## Ni1 P1 Si1 Zr1 (space group No. 129)
r²SCAN results
log moment slope with log volume: -0.78
hydrostatic bulk modulus: 159 GPa

## As6 Rh7 Yb4 (space group No. 229)
r²SCAN results
log moment slope with log volume: -0.40
hydrostatic bulk modulus: 137 GPa